Simulation summary

trigonal Ag1 Cs1 F6 Se1 (P312), using the CsKSeF₆ cell parameters / DFT (r2SCAN) / mean NN distance: 2.148 Å / average nearest-neighbor distance at the 6-coordinate Ag site: 2.536 Å